Computed values

HSE06 run on K2Pt4SeS5 in Cm finished: calculated density = 6.372 g cm⁻³, average nearest-neighbor distance = 2.508 Å, length of lattice vector a = 12.41 Å, lattice constant b = 7.080 Å, lattice parameter c = 7.825 Å, lattice angle β of the conventional cell = 123.7 deg
PBEsol run on tetragonal Mn2RuV in No. 123 (remark: not the ground state) finished: calculated density = 9.009 g cm⁻³, average nearest-neighbor distance = 2.515 Å, length of lattice vector a = 3.557 Å, lattice parameter c = 3.816 Å, Mn-site bond length averaged over the 12 nearest neighbours = 2.577 Å
r2SCAN run on orthorhombic AlGaO3 in No. 62 finished: calculated density = 5.452 g cm⁻³, average nearest-neighbor distance = 1.889 Å, length of lattice vector a = 4.958 Å, lattice constant b = 7.327 Å, lattice parameter c = 4.852 Å, Ga-site bond length averaged over the 8 nearest neighbours = 2.229 Å
PBEsol run on orthorhombic Cu3AlCo3 in No. 44 finished: calculated density = 8.309 g cm⁻³, average nearest-neighbor distance = 2.447 Å, length of lattice vector a = 2.540 Å, lattice constant b = 3.533 Å, lattice parameter c = 17.56 Å, Al-site bond length averaged over the 12 nearest neighbours = 2.550 Å
PBEsol run on Al8As7Sb in R3 finished: calculated density = 4.143 g cm⁻³, average nearest-neighbor distance = 2.452 Å, length of lattice vector a = 9.915 Å, lattice parameter c = 12.17 Å, Al-site bond length averaged over the 4 nearest neighbours = 2.512 Å
PBEsol run on tetragonal NbZr2CrN4 in No. 119, spins alternating (101) planes finished: calculated density = 7.366 g cm⁻³, average nearest-neighbor distance = 2.151 Å
PBEsol run on cubic Ni3Si in No. 225 finished: calculated density = 8.111 g cm⁻³, average nearest-neighbor distance = 2.386 Å, length of lattice vector a = 5.509 Å, Ni-site bond length averaged over the 8 nearest neighbours = 2.386 Å [experimental value: Ni3Si (Cu3Au type, Pm-3m): density = 7.905 g/cm³]
r2SCAN run on monoclinic In2Sc2YN5 in No. 15 finished: calculated density = 6.297 g cm⁻³, average nearest-neighbor distance = 2.264 Å, length of lattice vector a = 5.673 Å, lattice constant b = 16.56 Å, lattice parameter c = 5.673 Å, lattice angle β of the conventional cell = 108.7 deg
r2SCAN run on Zr6GeBi2 in P-62c finished: calculated density = 8.390 g cm⁻³, average nearest-neighbor distance = 2.899 Å, length of lattice vector a = 7.683 Å, lattice parameter c = 8.037 Å
r2SCAN run on cubic ZrPbO3 in No. 221 (remark: doubtful: two programs disagree under PBEsol) finished: calculated density = 7.982 g cm⁻³ [experimental value: density = 7.9826 g/cm³ (cubic perovskite, 520 K, X-ray density from lattice constant)]
rev-vdW-DF2 run on trigonal VSn2Se4Te2 in No. 156 finished: calculated density = 6.228 g cm⁻³, average nearest-neighbor distance = 2.781 Å, length of lattice vector a = 3.821 Å, lattice parameter c = 18.13 Å, Sn-site bond length averaged over the 6 nearest neighbours = 2.829 Å
HSE06 run on tetragonal Ba5Sb2OSe in No. 123 finished: calculated density = 5.098 g cm⁻³, average nearest-neighbor distance = 3.121 Å, length of lattice vector a = 5.168 Å, lattice parameter c = 12.50 Å, Sb-site bond length averaged over the 9 nearest neighbours = 3.674 Å
PBEsol run on cubic Zn4N in No. 221 finished: calculated density = 6.623 g cm⁻³, average nearest-neighbor distance = 2.222 Å, length of lattice vector a = 4.103 Å, first-shell ⟨d⟩ at the Zn site = 2.618 Å
r2SCAN run on orthorhombic PbIr2 in No. 62 finished: calculated density = 19.00 g cm⁻³, average nearest-neighbor distance = 2.711 Å, length of lattice vector a = 6.051 Å, lattice constant b = 4.146 Å, lattice parameter c = 8.245 Å, Pb-site bond length averaged over the 12 nearest neighbours = 2.934 Å
r2SCAN run on RuGe2 in I4/mcm finished: calculated density = 8.789 g cm⁻³, average nearest-neighbor distance = 2.547 Å, length of lattice vector a = 5.797 Å, lattice parameter c = 5.539 Å, Ge-site bond length averaged over the 15 nearest neighbours = 2.992 Å
r2SCAN run on trigonal Cd2AgY3 in No. 164 finished: calculated density = 6.551 g cm⁻³, average nearest-neighbor distance = 3.184 Å, length of lattice vector a = 5.229 Å, lattice parameter c = 6.417 Å, Ag-site bond length averaged over the 8 nearest neighbours = 3.189 Å
PBEsol run on monoclinic Ni6Co3Cu5 in No. 8 finished: calculated density = 9.374 g cm⁻³, average nearest-neighbor distance = 2.429 Å, length of lattice vector a = 20.58 Å, lattice constant b = 2.465 Å, lattice parameter c = 5.936 Å, lattice angle β of the conventional cell = 95.01 deg
PBEsol run on tetragonal Pt2FeMn3 in No. 123 finished: calculated density = 13.02 g cm⁻³, average nearest-neighbor distance = 2.537 Å, length of lattice vector a = 2.802 Å, lattice parameter c = 9.923 Å, Pt-site bond length averaged over the 14 nearest neighbours = 2.812 Å
r2SCAN run on orthorhombic Sc2O3 in No. 60 finished: calculated density = 4.019 g cm⁻³, average nearest-neighbor distance = 2.073 Å, length of lattice vector a = 7.758 Å, lattice constant b = 5.346 Å, lattice parameter c = 5.496 Å, Sc-site bond length averaged over the 6 nearest neighbours = 2.140 Å [experimental value: Sc2O3 (body-centred cubic, Ia-3): density = 3.864 g/cm³]
r2SCAN run on triclinic Fe9Se10 in No. 2 finished: calculated density = 5.171 g cm⁻³, average nearest-neighbor distance = 2.408 Å, length of lattice vector a = 6.918 Å, lattice constant b = 7.339 Å, lattice parameter c = 9.725 Å, first-shell ⟨d⟩ at the Se site = 2.788 Å
r2SCAN run on tetragonal Re2Ca3O7 in No. 139 finished: calculated density = 6.723 g cm⁻³, average nearest-neighbor distance = 2.064 Å, length of lattice vector a = 3.834 Å, lattice parameter c = 20.32 Å, Re-site bond length averaged over the 6 nearest neighbours = 1.963 Å
r2SCAN run on monoclinic Zn2Pd2AgAu2 in No. 12 finished: calculated density = 12.84 g cm⁻³, average nearest-neighbor distance = 2.629 Å, length of lattice vector a = 11.08 Å, lattice constant b = 2.921 Å, lattice parameter c = 7.002 Å, lattice angle β of the conventional cell = 105.3 deg
PBEsol run on B20-type MnGe, -3% uniaxial strain along [001] finished: calculated density = 8.402 g cm⁻³, average nearest-neighbor distance = 2.373 Å, shortest center-to-vertex distance in the Ge coordination polyhedron = 2.373 Å, distance from germanium to the furthest atom in its first coordination sphere = 2.909 Å, strain averaged over the two transverse directions = 0.694 %
r2SCAN run on Pb4SSe2Te in I-42m finished: calculated density = 5.832 g cm⁻³, average nearest-neighbor distance = 2.920 Å, length of lattice vector a = 6.879 Å, lattice parameter c = 13.79 Å, Pb-site bond length averaged over the 4 nearest neighbours = 2.985 Å
PBEsol run on monoclinic GaBiSn2Se2S3 in No. 8 finished: calculated density = 5.575 g cm⁻³, average nearest-neighbor distance = 2.504 Å, length of lattice vector a = 12.52 Å, lattice constant b = 5.727 Å, lattice parameter c = 8.933 Å, lattice angle β of the conventional cell = 134.2 deg
HSE06 run on trigonal V2MnSrK2O8 in No. 164 finished: calculated density = 3.697 g cm⁻³, average nearest-neighbor distance = 1.917 Å, length of lattice vector a = 5.684 Å, lattice parameter c = 7.232 Å, Sr-site bond length averaged over the 6 nearest neighbours = 2.749 Å
r2SCAN+D3(BJ) run on monoclinic C2CdN2Se2 in No. 14 finished: calculated density = 3.809 g cm⁻³, average nearest-neighbor distance = 1.516 Å, length of lattice vector a = 5.750 Å, lattice constant b = 3.921 Å, lattice parameter c = 12.47 Å, lattice angle β of the conventional cell = 91.29 deg
r2SCAN run on rhombohedral AlLiSe2 in No. 160 finished: calculated density = 3.457 g cm⁻³, average nearest-neighbor distance = 2.357 Å, length of lattice vector a = 3.975 Å, lattice parameter c = 20.20 Å, Li-site bond length averaged over the 4 nearest neighbours = 2.484 Å
HSE06 run on tetragonal Ca2SrBaS8 in No. 89 finished: calculated density = 3.339 g cm⁻³, average nearest-neighbor distance = 2.416 Å, length of lattice vector a = 6.055 Å, lattice parameter c = 7.618 Å, first-shell ⟨d⟩ at the S site = 2.088 Å
HSE06+D3 run on CO2 in Pa-3, +1.5% uniaxial strain along [110] finished: calculated density = 1.584 g cm⁻³, average nearest-neighbor distance = 1.162 Å, shortest center-to-vertex distance in the O coordination polyhedron = 1.162 Å, distance from oxygen to the furthest atom in its first coordination sphere = 1.162 Å [experimental value: unstrained CO2 (solid, Pa-3): density = 1.53 g/cm³ (solid)]
r2SCAN run on tetragonal MnPd8 in No. 139 finished: calculated density = 11.22 g cm⁻³, average nearest-neighbor distance = 2.741 Å, length of lattice vector a = 8.299 Å, lattice parameter c = 3.896 Å, Mn-site bond length averaged over the 12 nearest neighbours = 2.745 Å
PBEsol run on tetragonal Zn3CdSe4 in No. 121 finished: calculated density = 5.459 g cm⁻³, average nearest-neighbor distance = 2.466 Å, length of lattice vector a = 5.754 Å, lattice parameter c = 11.47 Å, Se-site bond length averaged over the 4 nearest neighbours = 2.491 Å